1. Sc3SeS2 (space group Immm), (103) surface: DFT-r2SCAN surface energy γ 0.5 J/m^2
2. B2 ScIr (space group Pm-3m), (210) surface: DFT-r2SCAN surface energy γ 2.4 J/m^2
3. tetragonal AgBTe₂ (space group I-42d, tetragonal), (101) facet: DFT-r2SCAN surface energy γ 0.3 J/m^2
4. hexagonal Fe₃MnNb₂ (space group P6₃/mmc, hexagonal), (10-13) facet: DFT-r2SCAN surface energy γ 2.6 J/m^2
5. tetragonal Ag₂GeMgTe₄ (space group I-4, tetragonal), (101) facet: DFT-r2SCAN (remark: may be polar) surface energy γ 0.3 J/m^2
6. tetragonal AgBSe₂ (space group I-42d, tetragonal), (102) facet: r²SCAN+rVV10 surface energy γ 0.4 J/m^2
7. monoclinic N₆Zn (space group C2, monoclinic), (110) facet, another cut: DFT-r2SCAN (remark: may be polar) surface energy γ 0.5 J/m^2
8. orthorhombic InLiMg (space group Cmcm, orthorhombic), (021) facet: DFT-r2SCAN surface energy γ 0.6 J/m^2